Computed values

ωB97M(2)//PBE0-D3(BJ) predicts that the gas-phase reaction Te(NHMe)2 → TeH(NHMe) + HN=CH2 (remark: not checked against measurements) has a ΔH(298 K) of reaction of 84.1 kJ/mol.
HSE06 on r2SCAN geometries predicts that an O atom (neighbours Zn at 1.88 Å (which has 4 O), Zn at 1.88 Å (3 O), In at 2.05 Å (5 O); 2.49 Å from the defect) at an O vacancy holding one H (charge +1; as H on metal; the missing O was bonded to 1 In, 1 Ga and 1 Zn; nearest metals Ga at 1.7 Å, Zn at 2.1 Å, In at 2.3 Å, Zn at 2.8 Å and Zn at 3.0 Å) in amorphous InGaZnO4 (remark: such values missed their lab check; a learned potential made the glass) has a ¹⁷O quadrupole coupling constant (C_Q) of 4.04 MHz and an EFG asymmetry parameter η of 0.40.
transition-state theory on RPBE//r2SCAN+rVV10 gives the etch step *TaBr3 + *Br → TaBr4(g) (the Ta is an adatom, and takes Br from the terrace) on Ta(110) with 3.3 Br/nm² on the terrace (1.23 nm² cell) (remark: not checked against measurements; a lower path may exist; a structure isn't fully relaxed; its electronic state is in doubt; the products lie above the transition state; the saddle may be that of another motion) a log10 of the rate constant for crossing the barrier (in s⁻¹) at 25 °C of 5.9, a log10 of the rate constant for crossing the barrier (in s⁻¹) at 250 °C of 8.9 and a log10 of the rate constant for crossing the barrier (in s⁻¹) at 600 °C of 10.5.
DFT (r2SCAN) predicts that a vacancy of O in anatase TiO2 in I41/amd (charge +2, atom: O with 2 Ti at 1.80 Å, part of the defect) has a ground-state Bader charge of O of -1.11 e and a Bader charge difference Δq of O (defective minus pristine crystal) of 0.05 e.
transition-state theory on rev-vdW-DF2//r2SCAN+rVV10 predicts that the reaction OH* + BuPO3H2 → O2P(OH)Bu* + H2O (BuPO3H2 = butylphosphonic acid) on amorphous HfO2 with 6.7 OH per nm² (1.19 nm² cell, gas at 10 Pa) (remark: this method missed its lab check on sticking probabilities; a higher saddle may lie on the way; a lower path may exist; one patch of a glass that a learned potential made; with estimated vibrations) has a log10 of the site-normalized net reaction rate in s⁻¹ at 150 °C, with competing channels neglected of 4.3, a log10 of the site-normalized net reaction rate in s⁻¹ at 250 °C, with competing channels neglected of 4.3, a log10 of the site-normalized net reaction rate in s⁻¹ at 350 °C, with competing channels neglected of 4.3 and a log10 of the site-normalized net reaction rate in s⁻¹ at 450 °C, with competing channels neglected of 4.2.
HSE06 on r2SCAN geometries gives an O atom (neighbours Ga at 1.84 Å (which has 4 O), Ga at 1.90 Å (5 O), Ga at 2.16 Å (4 O), Ga at 2.25 Å (5 O); 2.34 Å from the defect) at an O vacancy (charge +1; the missing O was bonded to 1 In, 2 Ga and 1 Zn; nearest metals Ga at 1.8 Å, Ga at 2.3 Å, In at 2.3 Å, Zn at 2.8 Å and Ga at 3.4 Å) in a-InGaZnO (In:Ga:Zn = 2:3:1) (remark: a learned potential made the glass; this form is never the stable one in HSE06) a site-projected s spin magnetisation (PAW sphere) of 0.006 electrons and an atomic p spin population (PAW sphere) of 0.042 electrons.
DFT (r2SCAN) gives an O atom (bonded to 2 Ga and 1 Zn; 2.76 Å from the defect) at an O vacancy (charge +2; the missing O was bonded to 1 In and 2 Ga; nearest metals Ga at 2.4 Å, In at 2.5 Å, Ga at 2.9 Å, Ga at 2.9 Å and Ga at 3.3 Å) in a-InGaZnO (In:Ga:Zn = 1:4:1) (remark: such values missed their lab check; a learned potential made the glass; the sign means little, as η is near 1) a ¹⁷O quadrupole coupling constant (C_Q) of -4.79 MHz and an EFG asymmetry parameter η of 0.90.
DFT (r2SCAN) gives Pb segregated at the Σ9 (221)[1-10] symmetric tilt grain boundary in fcc Au (substituting for Au 2.5 Å from the boundary plane, one solute atom per 0.77 nm²) (remark: this method missed its lab check) a ΔE_seg (bulk Au substitutional reference, negative = exothermic segregation) of -0.38 eV.